First-principles data

compound; case; method; remark; result
amorphous form of Ga2O3; "O atom (neighbours Ga at 1.81 Å (which has 4 O), Ga at 1.96 Å (5 O), Ga at 2.07 Å (4 O); 2.69 Å from the defect) at interstitial H (charge -1; as H on metal; nearest metals Ga at 1.5 Å, Ga at 2.9 Å, Ga at 2.9 Å, Ga at 3.0 Å and Ga at 3.3 Å)"; LAK ΔSCF on r²SCAN geometries; "not checked against measurements; a learned potential made the glass; usually not the lowest form at this charge; without the cell's charged background, about 0.2 eV higher per unit of positive charge"; O 1s chemical shift in binding energy, referenced to the average of all O sites in the defect-free film -0.79 eV
p(2×1)-O/Mo(110) (0.5 ML, threefold hollow); "O atom (bonded to H and C; donating an H bond to O) of intact adsorbed CF3COOH, 0.89 nm⁻² coverage"; PBEsol ΔSCF on r²SCAN+rVV10 geometries; "not checked against measurements; at best metastable, as a reacted form is lower"; O 1s BE shift (adsorbate-free surface WF added, ref. O bound to H and C in CF3COOH gas) -3.07 eV
a-InZnO (In:Zn = 5:1); "O atom (neighbours Zn at 2.06 Å (which has 5 O), In at 2.15 Å (5 O), In at 2.24 Å (6 O), In at 2.40 Å (5 O); 3.84 Å from the defect) at an O vacancy (charge 0; the missing O was bonded to 4 In; nearest metals In at 1.8 Å, In at 2.0 Å, In at 2.8 Å, In at 2.8 Å and In at 3.7 Å)"; r²SCAN ΔSCF; "not checked against measurements; a learned potential made the glass; the structure isn't a minimum in HSE06; it may ionize in a larger cell; includes a lasting rearrangement of the glass"; O 1s chemical shift in binding energy, referenced to the average of all O sites in the defect-free film -0.16 eV
amorphous InGaZnO4 with a low mass density of 5.24 g cm⁻³; "O atom (neighbours Zn at 1.92 Å (which has 3 O), Zn at 1.94 Å (4 O), In at 2.08 Å (5 O); 2.77 Å from the defect) at interstitial H (charge -1; as H on metal; nearest metals Zn at 1.8 Å, In at 1.9 Å, In at 2.8 Å, Ga at 2.8 Å and In at 3.1 Å)"; r²SCAN ΔSCF; "not checked against measurements; a learned potential made the glass; usually not the lowest form at this charge; without the cell's charged background, about 0.2 eV higher per unit of positive charge"; O 1s chemical shift in binding energy, referenced to the average of all O sites in the defect-free film -0.76 eV
pristine Ru(0001); "O atom (in CO; bonded to C) of reacted tricarbonyl(1,3-cyclohexadiene)ruthenium (split into C8H8O2Ru (on Ru) and CO (on Ru)), 0.99 nm⁻² coverage"; PBEsol ΔSCF on r²SCAN+rVV10 geometries; "not checked against measurements; other products may be lower"; core-level O 1s binding-energy shift (relative to O bonded to C in gaseous Ru(chd)(CO)3, after adding the adsorbate-free surface's work function) -3.59 eV
MgO; B_Mg–H_i center, charge 0, atom: O with 5 Mg at 1.95 to 2.07 Å, 2.1 Å from the defect; PBEsol ΔSCF on r²SCAN geometries; such values missed their lab check; change in oxygen 1s binding energy from its perfect-crystal value -0.88 eV
amorphous form of In2O3; "O atom (of a hydroxyl; neighbours In at 2.24 Å (which has 5 O), In at 2.31 Å (6 O), In at 2.44 Å (5 O); H at 0.972 Å; 0.97 Å from the defect) at interstitial H (charge -1; as a hydroxyl; nearest metals In at 2.6 Å, In at 2.7 Å, In at 2.7 Å, In at 3.2 Å and In at 3.2 Å)"; HSE06 ΔSCF on r²SCAN geometries; "a learned potential made the glass; it may ionize in a larger cell; metals trap two of the electrons, and in HSE06 such forms are almost never as stable as charge +1; includes a lasting rearrangement of the glass; without the cell's charged background, about 0.2 eV higher per unit of positive charge"; O 1s chemical shift in binding energy, referenced to the average of all O sites in the defect-free film 1.65 eV
TiN(001)/m-HfO2(010)/TiN(001) stack with 3.7 extra O atoms per nm²; "added O atom (bonded to 2 Ti at 1.94 to 2.03 Å and 1 Hf at 1.99 Å; 1.7 Å into the monoclinic HfO2(010) from the electrode's outer plane) at interstitial O (1.7 Å into the monoclinic HfO2(010) from the electrode's outer plane) in a stack"; PBEsol ΔSCF on r²SCAN geometries; "atoms' shifts narrowly missed their lab check; one small model of the interface; includes a wider rearrangement of the stack; the shift's zero is unsure by a few tenths of an eV"; "O 1s core-level shift relative to the mean binding energy 3 to 5.5 Å from the metal in defect-free monoclinic HfO2(010) -0.76 eV; initial-state contribution to the O 1s core-level shift relative to the average line 3 to 5.5 Å from the metal in defect-free monoclinic HfO2(010) -0.04 eV; final-state (screening) component of the O 1s binding-energy shift with respect to the mean peak position 3–5.5 Å from the metal in monoclinic HfO2(010) without the defect -0.72 eV"
pristine Co(0001); O atom (bonded to O, and to Co of the surface) of intact adsorbed O2, 1.19 nm⁻² coverage; RPBE ΔSCF on r²SCAN+rVV10 geometries; "not checked against measurements; at best metastable, as a reacted form is lower"; XPS chemical shift of O 1s vs. O bonded to 2 H in H2O(g) (adsorbate-free surface work function added) -5.09 eV
amorphous In-Zn oxide (In:Zn = 1:1); "O atom (neighbours Zn at 1.90 Å (which has 4 O), Zn at 1.99 Å (4 O), Zn at 2.01 Å (4 O), Zn at 2.05 Å (4 O); 2.31 Å from the defect) at interstitial H (charge -1; as H on metal; nearest metals Zn at 1.8 Å, In at 1.9 Å, Zn at 2.0 Å, Zn at 3.0 Å and In at 3.1 Å)"; HSE06 ΔSCF on r²SCAN geometries; "not checked against measurements; a learned potential made the glass; it may ionize in a larger cell; usually not the lowest form at this charge; without the cell's charged background, about 0.2 eV higher per unit of positive charge"; O 1s chemical shift in binding energy, referenced to the average of all O sites in the defect-free film -0.32 eV
OH-terminated α-cristobalite SiO2(101) bearing 4.9 single Si–OH groups per square nanometer; O atom (bonded to O and Si of the surface) of reacted atomic O (turned into HO2 (with OH from the slab, on Si)), 0.61 nm⁻² coverage; r²SCAN ΔSCF on r²SCAN+rVV10 geometries; "not checked against measurements; other products may be lower; less sure, as electrons probably drifted into a level that the hole pulls down"; "XPS chemical shift of O 1s vs. O bonded to 2 H in H2O(g) -0.67 eV; screening term in ΔEB(O 1s) relative to O bound to 2 H in H2O(g) -2.48 eV"
α-SnO; H_i–H_i center, charge 0, atom: O with 4 Sn at 2.19 to 2.25 Å, 2.3 Å from the defect; PBEsol ΔSCF on r²SCAN geometries; such values missed their lab check; change in oxygen 1s binding energy from its perfect-crystal value -0.08 eV
amorphous In-Ga-Zn oxide (In:Ga:Zn = 5:1:6); "O atom (neighbours Zn at 1.93 Å (which has 3 O), Zn at 2.03 Å (4 O), In at 2.06 Å (4 O), Zn at 2.15 Å (4 O); 2.59 Å from the defect) at interstitial H (charge -1; as H on metal; nearest metals Zn at 1.7 Å, Zn at 1.7 Å, Zn at 1.8 Å, In at 2.9 Å and Zn at 3.3 Å)"; r²SCAN ΔSCF; "not checked against measurements; a learned potential made the glass; usually not the lowest form at this charge; includes a lasting rearrangement of the glass; without the cell's charged background, about 0.2 eV higher per unit of positive charge"; O 1s chemical shift in binding energy, referenced to the average of all O sites in the defect-free film 0.22 eV
amorphous 3:2:1 indium-gallium-zinc oxide; "O atom (neighbours Zn at 1.95 Å (which has 5 O), In at 2.02 Å (5 O), In at 2.34 Å (6 O); 1.89 Å from the defect) at an O vacancy (charge +2; the missing O was bonded to 3 In and 1 Ga; nearest metals In at 2.1 Å, In at 2.5 Å, In at 2.5 Å, Ga at 2.8 Å and Ga at 3.7 Å)"; HSE06 ΔSCF on r²SCAN geometries; "not checked against measurements; a learned potential made the glass; without the cell's charged background, about 0.2 eV higher per unit of positive charge"; O 1s chemical shift in binding energy, referenced to the average of all O sites in the defect-free film -0.69 eV
amorphous ZrO2 on amorphous Al2O3; "O atom (bonded to 1 Al at 1.86 Å and 2 Zr at 2.05 to 2.13 Å; 2.9 Å from the defect's centre; 1.6 Å into the amorphous ZrO2 from the interface) at an O vacancy (charge +1; spin moment 1 μB; 3.1 Å into the amorphous ZrO2 from the interface) in a stack"; HSE06 ΔSCF; "atoms' shifts narrowly missed their lab check; one small model of the interface; the mean of any spin-split line; includes a wider rearrangement of the stack"; ΔBE(O 1s) vs. the interior mean of defect-free amorphous ZrO2 0.96 eV
amorphous HfO2/monolayer WS2 stack; "O atom (bonded to 4 Hf at 2.06 to 2.30 Å; 5.9 Å into the amorphous HfO2 from the interface) in a stack"; PBEsol ΔSCF on HSE06+D3(BJ) geometries; "atoms' shifts narrowly missed their lab check; one small model of the interface"; "O 1s chemical shift from the average binding energy in the bulk-like region of the amorphous HfO2 0.31 eV; ΔEB(O 1s, initial state) relative to the amorphous HfO2 interior mean 0.24 eV; core-hole screening contribution to the O 1s shift with respect to the average line in the interior of the amorphous HfO2 0.07 eV"